Calculated properties

r2SCAN meta-GGA predicts that Na2MgSiO4 [No. 7] has a bulk modulus of 80 GPa.

r2SCAN meta-GGA gives Pt2Cu [No. 164] a bulk modulus of 236 GPa.